Calculated properties

trigonal Bi<sub>4</sub>SeS in P-3m1, trigonal, iodine on the selenium site (ISe), 1 in 6
functional: HSE
DOS within ~0.4 eV of E<sub>F</sub>: 0.360 states/eV per atom

hexagonal CaRh<sub>3</sub>Ge<sub>2</sub> in P6/mmm, hexagonal
functional: GGA-PBEsol
remark: doubtful
DOS within ~0.4 eV of E<sub>F</sub>: 0.448 states/eV per atom